DFT results

compound & symmetry & theory & remark & net magnetization [μB/atom] \\
\hline
NdFe2SiC & Cmcm, no. 63 & r2SCAN meta-GGA & 4f moments left out & 0.0 \\
Sm16YbZn7Sb32 & I-42m, no. 121 & r2SCAN+rVV10 & 4f moments left out; the magnetic order is undecided & 0.0 \\
Zr5As2Te4 & C2/m, no. 12 & r2SCAN meta-GGA & the magnetic order is undecided & 0.0 \\
Nd2MgSnO6 & P21/c, no. 14 & HSE06 hybrid DFT & 4f moments left out & 0.0 \\